Calculated properties

YZr2Co2NiSb3 (space group P3m1) by r²SCAN → formation energy per atom -0.82 eV/atom
Be2Au (space group I4/mmm) by GGA-PBEsol → formation energy per atom -0.12 eV/atom
Sn2TiHfO6 (space group R3) by HSE06 → formation energy per atom -2.50 eV/atom
Nb6HfBaK3Rb3O21 (space group P1) by r²SCAN → formation energy per atom -2.87 eV/atom
Li2MgSiO4 (space group I-4) by r²SCAN → formation energy per atom -2.79 eV/atom
W2TiO8 (space group Cm) by r2SCAN+U → formation energy per atom -2.44 eV/atom
cubic perovskite BaNbO3 (space group Pm-3m) by r²SCAN → formation energy per atom -3.12 eV/atom
ZnIr2NiLi2 (space group Cm) by r²SCAN → formation energy per atom -0.21 eV/atom
NbVAl2 (space group P4/mmm) by r²SCAN → formation energy per atom -0.33 eV/atom
AuCl (space group P3221) by r2SCAN+D4 → formation energy per atom -0.23 eV/atom [experiment: AuCl (I41/amd): formation enthalpy -34.7 kJ/mol (298.15 K)]
NaMo3Tc3Te3Se5 (space group R3) by r2SCAN+rVV10 → formation energy per atom -0.63 eV/atom
ZnNi3Si2 (space group P6/mmm) by r²SCAN → formation energy per atom -0.41 eV/atom
luberoite (Pt5Se4) by r²SCAN → formation energy per atom -0.38 eV/atom [experiment: formation enthalpy -265.4 kJ/mol, or -0.3056 eV/atom (298 K)]
BiSn3Hg4Ra8 (space group Pm-3m) by r²SCAN → formation energy per atom -0.68 eV/atom
NdZn2Ge2 (space group I4/mmm) by r²SCAN → formation energy per atom -0.46 eV/atom
Be2MgAs2 (space group P-3m1) by HSEsol → formation energy per atom -0.45 eV/atom
Ni2Bi4O9 (space group Pna21) by r2SCAN+U → formation energy per atom -1.22 eV/atom
AlFeN2 (space group I-42d) by r²SCAN → formation energy per atom -0.83 eV/atom
Pt3InAs (space group P-6m2) by r2SCAN+rVV10 → formation energy per atom -0.23 eV/atom
Be2Si3CN4 (space group C2) by HSE06 → formation energy per atom -1.07 eV/atom
BeNd2O3 (space group Immm) by GGA-PBEsol → formation energy per atom -2.70 eV/atom
Hf2N (space group P-3m1) by r²SCAN → formation energy per atom -1.36 eV/atom
Al2BiSb2 (space group Pmn21) by r²SCAN → formation energy per atom -0.18 eV/atom
Cu2Pd4S (space group P4/mmm) by r²SCAN → formation energy per atom -0.13 eV/atom